Within HSE06, v_Cd⁰ (site 2 of 6) in monoclinic ordered Cd₀.₇₅Zn₀.₂₅S [Pm, no. 6] (cell size N_atoms = 32) (remark: doubtful) is found to have a net spin moment of the cell of 2 μB.
monoclinic FePt₂Pd₂Ni₃ [P2/m, no. 10] was studied in r²SCAN, where its mean distance from Pt to its 12 nearest neighbours equals 2.666 Å.